When an O atom (bonded to 2 Ga and 1 Zn at 1.83 to 1.92 Å) in non-crystalline InGaZnO4 formed by cooling at 270 kelvin per picosecond (defect-free, quenched sample 8) is calculated with LAK on r2SCAN geometries (remark: such values missed their lab check; a learned potential made the glass), the ¹⁷O quadrupolar coupling constant C_Q is 4.27 MHz.